First-principles data

Crystal, System, Theory, Remark, Result
gaseous butylamine (BuNH2), "C atom (bonded to 2 H and 2 C; C-C 1.52 to 1.53 Å), free molecule", CCSD(T) with a fixed core hole on r2SCAN+rVV10 geometries, -, XPS chemical shift of C 1s vs. C bonded to 4 H in CH4(g) -0.45 eV
"Si0.5Ge0.5(100) slab with one Si-bound OH and one Ge-bound H per dimer, alternating between the two sides of the row", "C atom (in C5H13AlO; bonded to 3 H and C; one of 2 alike) of reacted AlMe2(OiPr) (turned into C5H14AlO2 (with OH from the slab, on Si)), adsorption density 0.82 nm⁻²", HSE06 ΔSCF on r2SCAN+rVV10 geometries, not checked against measurements; one random arrangement of the alloy; other products may be lower, C 1s XPS chemical shift vs. C bonded to 3 H and one C in gaseous Me2Al(OiPr) -1.32 eV
β-Si3N4(0001) with 6.0 NH2 and 6.0 NH per nm², "C atom (in C4H14N3Zr; bonded to 3 H and N; one of 4 alike) of the adsorbed product of the step N-Zr(NMe2)3* + NH3 → N-Zr(NH2)(NMe2)2* + HNMe2 (earlier: Zr(NMe2)4 binds at N-H and loses NMe2 as HNMe2), coverage 0.67 per nm²", PBEsol ΔSCF on r2SCAN+rVV10 geometries, not checked against measurements; the product may have lower forms, "ΔE_B C 1s relative to Zr(NMe2)4 in the gas phase, C with 3 H and N neighbours, averaged over 8 atoms -1.67 eV"
4H-carborundum, "(Sc_{Si}–P_{Si}) defect complex, 4H polytype, charge 0, on the Si site with 4 C at 1.88 to 1.89 Å, atom: C with 1 P at 1.75 Å, 2 Si at 1.86 to 1.87 Å and 1 Sc at 2.14 Å, 1.7 Å from the defect", PBEsol ΔSCF on r2SCAN geometries, such values missed their lab check, C 1s binding energy shift with respect to the corresponding site in the pristine bulk -0.23 eV; ΔE_B(C 1s) relative to the perfect-crystal C site average -0.25 eV
(101) surface of α-cristobalite SiO2 with a single-silanol density of 4.9 nm⁻², "C atom (in a molecule with no bond to the surface; bonded to 3 H and C; one of 3 alike) of intact adsorbed (2,4-dimethylpentadienyl)(ethylcyclopentadienyl)ruthenium, adsorption density 0.61 nm⁻²", HSE06 ΔSCF on r2SCAN+rVV10 geometries, not checked against measurements, "core-level C 1s binding-energy shift (relative to C bonded to 3 H and C in gaseous Ru(EtCp)(dmpd), C-C 1.50 Å) -0.04 eV"
bare TiN(100), "C atom (bonded to 3 H and C) of intact adsorbed Si(nPr)(OMe)3, coverage 0.56 per nm²", RPBE ΔSCF on r2SCAN+rVV10 geometries, not checked against measurements; the hole is probably overscreened in this small cell, "core-level C 1s binding-energy shift (relative to C bonded to 3 H and C in gaseous Si(nPr)(OMe)3, after adding the adsorbate-free surface's work function) -1.62 eV"
GaN(0001) with its top Ga layer fully capped by OH and H2O in a 3:1 ratio, "C atom (in C2H6Al; bonded to 3 H and Al; one of 2 alike) of the adsorbed product of the step O-H* + AlMe3 → O-AlMe2* + CH4, adsorption density 0.95 nm⁻²", r2SCAN ΔSCF on r2SCAN+rVV10 geometries, "not checked against measurements; the slab has an unscreened polarization field; the surface is metastable, as it has a lower form; the product may have lower forms", "C 1s binding energy shift relative to C bonded to 3 H and Al in gas-phase trimethylaluminum -1.56 eV; initial-state contribution to the C 1s core-level shift relative to C bonded to 3 H and Al in gas-phase AlMe3 -0.51 eV; ΔBE_final(C 1s) vs. gas-phase AlMe3, C with 3 H and Al neighbours -1.05 eV"
bare (10-10) face of AlN, "C atom (bonded to 2 H, C and Ga; one of 2 alike) of intact adsorbed GaEt3, adsorption density 1.08 nm⁻²", HSE06 ΔSCF on r2SCAN+rVV10 geometries, "not checked against measurements; at best metastable, as a reacted form is lower", "core-level C 1s binding-energy shift relative to C bonded to 2 H, C and Ga in gaseous GaEt3 -0.69 eV"
(010) β-Ga2O3 hydroxylated to 5.8 bridging and 5.8 terminal OH/nm², "C atom (bonded to H and 2 O) of intact adsorbed HCOOH, adsorption density 0.73 nm⁻²", PBEsol ΔSCF on r2SCAN+rVV10 geometries, "not checked against measurements; partly dissociated, with a bond stretched by over 18%; at best metastable, as a reacted form is lower; less sure, as electrons probably drifted into a level that the hole pulls down", C 1s XPS chemical shift with respect to C bound to H and 2 O in gas-phase HCOOH -1.49 eV
hydroxylated hexagonal La2O3(0001) with a surface OH concentration of 10.0 × 10¹⁴ cm⁻², "C atom (in C9H24HfN3; bonded to 3 H and N; one of 3 alike) of the adsorbed product of the step O-H* + Hf(NEtMe)4 → O-Hf(NEtMe)3* + HNEtMe, adsorption density 0.83 nm⁻²", r2SCAN ΔSCF on r2SCAN+rVV10 geometries, "not checked against measurements; one of several forms of this termination; the surface is metastable, as it has a lower form; the product may have lower forms; a little less sure, as it converged slowly", "carbon 1s core-electron binding-energy shift relative to C bonded to 3 H and N in gaseous Hf(NEtMe)4, averaged over 4 such atoms -1.46 eV; final-state relaxation contribution to the C 1s BE shift with respect to C bonded to 3 H and N in the gas-phase tetrakis(ethylmethylamido)hafnium molecule, averaged over 4 such atoms -0.79 eV"
bare W(110), "C atom (bonded to H and 2 C, and to 3 W of the surface) of intact adsorbed Pt(MeCp)Me3, coverage 0.88 per nm²", r2SCAN ΔSCF on r2SCAN+rVV10 geometries, "not checked against measurements; partly dissociated, with a bond stretched by over 18%; at best metastable, as a reacted form is lower", "core-level C 1s binding-energy shift (relative to C bonded to H, 2 C and Pt in gaseous Pt(MeCp)Me3, 1.41, 1.43 and 2.33 Å from its heavy neighbours, after adding the adsorbate-free surface's work function) -0.84 eV; initial-state part of the C 1s shift (relative to C bonded to H, 2 C and Pt in gaseous Pt(MeCp)Me3, 1.41, 1.43 and 2.33 Å from its heavy neighbours, after adding the adsorbate-free surface's work function) 1.69 eV; final-state (screening) part of the C 1s shift (relative to C bonded to H, 2 C and Pt in gaseous Pt(MeCp)Me3, 1.41, 1.43 and 2.33 Å from its heavy neighbours, after adding the adsorbate-free surface's work function) -2.53 eV"
hydroxylated monoclinic HfO2(001) surface (7.6 bridging OH/nm²), "C atom (in C3H8HfN; bonded to 2 H, N and C) of the adsorbed product of the step O-H* + (O)2Hf(NEtMe)2* → (O)3Hf(NEtMe)* + HNEtMe (earlier: Hf(NEtMe)4 binds at O-H and loses NEtMe as HNEtMe, then the grafted group loses NEtMe as HNEtMe to another O-H), adsorption density 0.95 nm⁻²", r2SCAN ΔSCF on r2SCAN+rVV10 geometries, not checked against measurements; the product may have lower forms, "C 1s binding energy shift relative to C bonded to 2 H, N and C in gas-phase Hf(NEtMe)4 -0.02 eV; initial-state C 1s CLS referenced to C bonded to 2 H, N and C in Hf(NEtMe)4 vapor 0.68 eV; ΔBE_FS of C 1s relative to C bonded to 2 H, N and C in gaseous Hf(NEtMe)4 -0.70 eV"